{"compound": "cubic BAs", "space_group": "F-43m", "system": "As on B's site, net spin 0 μB at charge +2 and 1 μB at charge +1", "method": "r²SCAN", "ΔQ (+2/+1) [amu^½ Å]": 0.75, "largest shift in atomic position between the relaxed +2 and +1 charge states [Å]": 0.04}